Calculated properties

| Formula | Space group | Theory | Result |
|---|---|---|---|
| yuanjiangite (AuSn) | - | the RPA on the bulk modulus (on r2SCAN's orbitals) | B0 (RPA) 91.4 GPa |
| ordered Zr₀.₅Ti₀.₅Si | #31 | r2SCAN | bulk elastic modulus 151 GPa |